| Crystal | Space group | System | Functional | Change in the relaxation volume on pairing [Å³] | Largest displacement of a host atom [Å] | Bader charge of Co [e] | Shortest Co-Cu distance [Å] | Displacement of Co off the lattice site [Å] | Bader charge of F [e] |
|---|---|---|---|---|---|---|---|---|---|
| Cu | Fm-3m | substitutional Co-F pair (both on Cu sites), 108-site supercell, pair separation 2.12 Å, lattice-site separation 2.53 Å, 2 common host neighbors | r²SCAN | 0.6 | 0.09 | 0.32 | 2.51 | 0.03 | -0.76 |